Simulation summary

DD-r2SCANH gives ordered Ba0.25Sr0.75S (P4/mmm) a computed band gap of 4.11 eV.